Relaxed structures from a DFT study of the reaction Ir(C2H4)2(acac)* → Ir(CH3C(O)CC(CH3)O)(C2H4)2* + H* on Ir(111) precovered with 11.2 Al per nm²

They can include metastable forms and reference structures, such as a clean host or a free molecule. Learned potentials proposed many of the starting structures, and made any amorphous part.

A slab (Al18Ir150), relaxed in rev-vdW-DF2 with the first 100 atoms held:
168
Lattice="13.643 0 0 -6.8215 11.8152 0 0 0 30" pbc="T T F"
Ir 1.364 0.788 6
Ir 4.093 0.788 6
Ir 6.821 0.788 6
Ir 9.55 0.788 6
Ir 12.279 0.788 6
Ir 0 3.151 6
Ir 2.729 3.151 6
Ir 5.457 3.151 6
Ir 8.186 3.151 6
Ir 10.914 3.151 6
Ir -1.364 5.514 6
Ir 1.364 5.514 6
Ir 4.093 5.514 6
Ir 6.822 5.514 6
Ir 9.55 5.514 6
Ir -2.729 7.877 6
Ir 0 7.877 6
Ir 2.729 7.877 6
Ir 5.457 7.877 6
Ir 8.186 7.877 6
Ir -4.093 10.24 6
Ir -1.364 10.24 6
Ir 1.364 10.24 6
Ir 4.093 10.24 6
Ir 6.822 10.24 6
Ir 0 0 8.228
Ir 2.729 0 8.228
Ir 5.457 0 8.228
Ir 8.186 0 8.228
Ir 10.914 0 8.228
Ir -1.364 2.363 8.228
Ir 1.364 2.363 8.228
Ir 4.093 2.363 8.228
Ir 6.822 2.363 8.228
Ir 9.55 2.363 8.228
Ir -2.729 4.726 8.228
Ir 0 4.726 8.228
Ir 2.729 4.726 8.228
Ir 5.457 4.726 8.228
Ir 8.186 4.726 8.228
Ir -4.093 7.089 8.228
Ir -1.364 7.089 8.228
Ir 1.364 7.089 8.228
Ir 4.093 7.089 8.228
Ir 6.821 7.089 8.228
Ir -5.457 9.452 8.228
Ir -2.729 9.452 8.228
Ir 0 9.452 8.228
Ir 2.729 9.452 8.228
Ir 5.457 9.452 8.228
Ir 0 1.575 10.456
Ir 2.729 1.575 10.456
Ir 5.457 1.575 10.456
Ir 8.186 1.575 10.456
Ir 10.914 1.575 10.456
Ir -1.364 3.938 10.456
Ir 1.364 3.938 10.456
Ir 4.093 3.938 10.456
Ir 6.822 3.938 10.456
Ir 9.55 3.938 10.456
Ir -2.729 6.301 10.456
Ir 0 6.301 10.456
Ir 2.729 6.301 10.456
Ir 5.457 6.301 10.456
Ir 8.186 6.301 10.456
Ir -4.093 8.665 10.456
Ir -1.364 8.665 10.456
Ir 1.364 8.665 10.456
Ir 4.093 8.665 10.456
Ir 6.821 8.665 10.456
Ir -5.457 11.027 10.456
Ir -2.729 11.027 10.456
Ir 0 11.027 10.456
Ir 2.729 11.027 10.456
Ir 5.457 11.027 10.456
Ir 1.364 0.788 12.684
Ir 4.093 0.788 12.684
Ir 6.821 0.788 12.684
Ir 9.55 0.788 12.684
Ir 12.279 0.788 12.684
Ir 0 3.151 12.684
Ir 2.729 3.151 12.684
Ir 5.457 3.151 12.684
Ir 8.186 3.151 12.684
Ir 10.914 3.151 12.684
Ir -1.364 5.514 12.684
Ir 1.364 5.514 12.684
Ir 4.093 5.514 12.684
Ir 6.822 5.514 12.684
Ir 9.55 5.514 12.684
Ir -2.729 7.877 12.684
Ir 0 7.877 12.684
Ir 2.729 7.877 12.684
Ir 5.457 7.877 12.684
Ir 8.186 7.877 12.684
Ir -4.093 10.24 12.684
Ir -1.364 10.24 12.684
Ir 1.364 10.24 12.684
Ir 4.093 10.24 12.684
Ir 6.822 10.24 12.684
Ir 0.011 0.003 14.882
Ir 5.462 0.001 14.909
Ir -1.362 2.362 14.874
Ir 1.369 2.36 14.901
Ir 4.095 2.364 14.913
Ir 6.823 2.361 14.881
Ir 9.549 2.358 14.924
Ir -2.73 4.726 14.891
Ir 0.012 4.731 14.884
Ir 2.73 4.722 14.916
Ir 5.454 4.726 14.879
Ir 8.191 4.73 14.903
Ir -1.358 7.092 14.884
Ir 1.368 7.086 14.911
Ir 4.09 7.087 14.89
Ir 6.816 7.09 14.884
Ir 9.55 7.079 14.905
Ir 2.729 9.448 14.905
Ir 5.451 9.449 14.905
Ir -5.457 9.456 14.872
Ir -2.724 9.456 14.882
Ir 0.009 9.454 14.905
Ir -4.093 11.814 14.907
Ir 1.365 11.809 14.899
Ir 4.086 11.809 14.909
Ir -0.025 1.572 17.124
Ir 5.482 1.581 17.143
Ir 10.925 1.585 17.145
Ir -1.379 3.931 17.087
Ir 6.834 3.933 17.103
Ir -0.025 6.305 17.129
Ir 5.46 6.322 17.115
Ir 8.177 6.301 17.128
Ir 6.823 8.646 17.108
Ir -4.085 8.66 17.104
Ir -1.384 8.652 17.113
Ir -2.728 11.012 17.122
Ir 5.45 11.031 17.109
Ir 2.726 1.57 17.178
Ir 8.177 1.571 17.162
Ir 1.341 3.937 17.188
Ir 4.12 3.958 17.199
Ir 9.556 3.96 17.224
Ir -2.727 6.313 17.161
Ir 2.739 6.319 17.152
Ir 1.372 8.676 17.183
Ir 4.097 8.662 17.19
Ir -5.471 10.995 17.195
Ir 0.017 11.03 17.179
Ir 2.731 11.026 17.176
Al 5.508 0.005 19.169
Al 13.465 0.002 19.157
Al 9.536 0.789 19.187
Al 1.27 2.332 19.194
Al 4.189 2.381 19.198
Al 8.025 3.138 19.198
Al 11.095 3.131 19.184
Al -0.267 4.817 19.162
Al 2.762 4.786 19.203
Al 5.841 4.949 19.184
Al 9.463 5.667 19.186
Al 1.368 7.106 19.169
Al 5.586 7.806 19.182
Al -2.711 8.015 19.163
Al 8.192 9.1 19.163
Al -0.083 9.403 19.174
Al 4.174 10.251 19.19
Al -4.067 11.666 19.184
